crystal & case & theory & remark & result \\
\hline
a-InGaZnO4 (low density, 4.75 g/cc) & H atom (neighbours Ga at 1.53 Å (which has 3 O); nearest O at 2.73 and 2.89 Å; H at 2.00 Å) at an O vacancy holding two H (charge 0; as two H on metals; the missing O was bonded to 1 In, 1 Ga and 1 Zn; nearest metals Ga at 2.0 Å, Zn at 2.2 Å, In at 2.2 Å, Ga at 3.0 Å and Zn at 3.7 Å) & LAK on r²SCAN geometries & such values missed their lab check, which had only other elements; a learned potential made the glass & electric quadrupole coupling constant C_Q of the ²H nucleus 0.086 MHz; asymmetry η_Q of the quadrupole coupling tensor 0.02 \\
a-SiO2 slab with 4.1 surface OH per nm² & reaction O-[C5H15N2Si]* + Hf(NMe2)4 → O-Hf(NMe2)3* + [C5H15N2Si]NMe2 (Hf(NMe2)4 = tetrakis(dimethylamido)hafnium) at a full inhibitor layer of tris(dimethylamino)(methyl)silane (bound by SiMe(NMe2)3 + H* → SiC5H15N2* + C2H7N; 1.4 per nm²), less one molecule per cell,, 1.45 nm² cell, gas at 10 Pa & transition-state theory on ωB97M-V//r²SCAN+rVV10 & not checked against measurements; one patch of a glass that a learned potential made; the slab has a lower form; with estimated vibrations & lg(r_net / s⁻¹) per site, competing pathways excluded, T = 150 °C -11.5; lg(r_net / s⁻¹) per site, competing pathways excluded, T = 250 °C -10.4; lg(r_net / s⁻¹) per site, competing pathways excluded, T = 350 °C -9.5 \\